[rev-vdW-DF2//r2SCAN+rVV10] Cr(CO)₆(ads) on β-Si₃N₄(0001), surface termination 6.0 NH₂/nm² + 6.0 NH/nm², adsorbed without dissociation, 0.67/nm² (remark: not checked against measurements): adsorption energy, negative when adsorption is favourable = -0.33 eV